Calculated properties

r²SCAN predicts that CoPbF6 (space group R-3) has a single-crystal elastic constant C13 of 26.41 GPa, a single-crystal elastic constant C33 of 74.04 GPa, a single-crystal elastic constant C44 of 42.11 GPa, a maximum local spin moment of 2.744 Bohr magnetons, a VRH Poisson's ratio of 0.153 and a polycrystalline longitudinal elastic wave velocity v_l of 3.180 km/s.